DFT results

DFT-r2SCAN run on ordered Hf0.5Zr0.5O2 (I41/a), +1.5% uniaxial strain along [001] (remark: doubtful) finished: directional harmonic mean hole mass ⟨1/m_h*⟩⁻¹ = 1.304 m0